Compound & Case & Theory & Remark & Initial-state O 1s core-level shift (CLS) from the mean O binding energy in the defect-free film [eV] & Initial-state contribution to the O 1s binding energy shift, referenced to the same atom with no defect present [eV] \\
\hline
underdense amorphous InGaZnO$_{4}$ of density 4.75 g/cm³ & O atom (bonded to 2 In and 1 Ga; 2.62 Å from the defect) at interstitial H (charge -1; as H on metal; nearest metals In at 1.9 Å, Zn at 1.9 Å, In at 2.3 Å, Ga at 3.1 Å and In at 3.3 Å) & r2SCAN & not checked against measurements; a learned potential made the glass; usually not the lowest form at this charge; includes a lasting rearrangement of the glass; without the cell's charged background, about 0.2 eV higher per unit of positive charge; with the core hole its sign may differ & -0.51 & -0.18 \\